Simulation summary

Q: What does r2SCAN+rVV10 give for Ti substituting for Sc in MgScCrS4 [Imma] (1 in 4)?
A: The substitutional energy is 1.61 eV.

Task: estimate the HISS result for a (100) slab of TaMo [C2/m] (11.9 Å thick layer) (remark: doubtful).
Answer: electronic density of states near the Fermi level (within about 0.2 eV) 0.460 states/eV per atom

Q: What does r2SCAN+rVV10 give for Li2IrCl6 [R-3]?
A: The ΔEf is -1.33 eV/atom.

Task: estimate the HSE result for SnGeSe4 [P-42c].
Answer: computed band-gap energy 1.50 eV

Task: estimate the r2SCAN+rVV10 result for Sc4Ga3Ge [Pmm2].
Answer: electronic density of states near the Fermi level (within about 0.4 eV) 0.656 states/eV per atom

Task: estimate the SevenNet-l3i5 (machine-learned potential) result for a Ru substitutional on Fe in Ni3Fe [P6_3/mmc] (1-in-6 replacement).
Answer: substitutional energy 0.77 eV

Task: estimate the SevenNet-l3i5+D3(BJ) (machine-learned potential) result for SrCaCuSb [I-4m2].
Answer: Debye temperature (elastic) 177.2 K

Task: estimate the TM result for the neutral Si vacancy in Pt5AgSi [P4/mmm] (relative to the pure elements, supercell of 28 atoms) (remark: doubtful: it includes the strain energy of another functional's geometry).
Answer: ΔEf 4.16 eV

Q: What does mBEEF give for the (11-20) surface of SrMg2P2 [P-3m1] (8.6 Å film)?
A: The ionization potential is 4.63 eV.

Task: estimate the GGA-PBEsol result for Fe6GaGe [P4/mmm].
Answer: magnetization M 1.39 μB per atom

Task: estimate the r2SCAN+rVV10 result for a sheet of In2ZrI6 [R-3] (3 layers).
Answer: ionization potential 5.71 eV

Task: estimate the optPBE-vdW result for a (10-11) slab of BaZn2Bi2 [P-3m1] (3.6 Å thick layer).
Answer: electron affinity (EA) 3.91 eV

Task: estimate the AM05 result for a Pd substitutional on Cu in delafossite CuAlO2 [R-3m] (1-in-16 replacement) (remark: doubtful: it includes the strain energy of another functional's geometry).
Answer: substitutional energy 0.78 eV

Task: estimate the GGA-PBEsol result for In2Ga2N3As [R3m].
Answer: electronic density of states near the Fermi level (within about 0.4 eV) 0.079 states/eV per atom

Task: estimate the GW (G0W0 from r2SCAN) result for P2S7 [P-1].
Answer: computed largest gap near EF 3.577 eV and computed highest occupied to lowest unoccupied eigenvalue gap 3.577 eV

Task: estimate the r2SCAN+rVV10 result for a neutral Fe interstitial in Ba3Fe3Si2TaO14 [P321] (relative to the pure elements, supercell of 46 atoms) (remark: not the ground state).
Answer: ΔEf 1.24 eV

Q: What does AM05 give for VWSn [I4/mmm]?
A: The electronic density of states near the Fermi level (within about 0.2 eV) is 0.955 states/eV per atom.

Task: estimate the r²SCAN result for a Ga substitutional on Au (next to 6 Au, 6 La and 2 Sr) in SrLa5Au6 [C2/m] (1-in-18 replacement).
Answer: electronic density of states near the Fermi level (within about 0.4 eV) 0.728 states/eV per atom

Task: estimate the GGA-PBEsol result for La2Pd3TiGe4 [P-4m2].
Answer: electronic density of states near the Fermi level (within about 0.4 eV) 0.505 states/eV per atom

Q: What does HSE give for InGa3AlP3As2 [C222]?
A: The average bond length from Ga to its 4 closest atoms is 2.408 Å.

Q: What does HSE give for elpasolite K2NaCuF6 (remark: not the ground state)?
A: The computed band-gap energy is 3.64 eV.

Q: What does MACE-MPA-0 (machine-learned potential) give for Si substituting for Ge in TaGe [P213] (1 in 16)?
A: The substitutional energy is -0.26 eV.

Q: What does HSEsol give for the (010) surface of Hf2NiSi2 [C2/m] (7.7 Å film)?
A: The electronic density of states near the Fermi level (within about 0.2 eV) is 0.435 states/eV per atom.

Q: What does r2SCAN+D3(BJ) give for a (10-11) slab of SrOs2O6 [P-31m] (3.4 Å thick layer)?
A: The electron affinity (EA) is 4.29 eV.